Computed values

With DFT-r2SCAN, we obtain for brownmillerite barium indate a first-shell Ba bond distance (max.) of 2.883 angstrom.

Calculations on monoclinic BaTi2AlO6 [Cm] (uniaxial strain ∥ [001]: +1%) with DFT-r2SCAN yield a first-shell Ba bond distance (max.) of 2.631 angstrom and a mean transverse normal strain of -0.277 %.

With DFT-r2SCAN, we obtain for orthorhombic BaRu2Ge2 [Fddd] (+1.5% biaxial strain parallel to (010)) a first-shell Ba bond distance (max.) of 3.765 angstrom and a strain along the (010) plane normal of -1.195 %.

Calculations on orthorhombic BaCoO2 [Cmme] (+0.75% biaxial strain parallel to (010)) with DFT-PBEsol yield a first-shell Ba bond distance (max.) of 3.264 angstrom and a strain along the (010) plane normal of -0.485 %.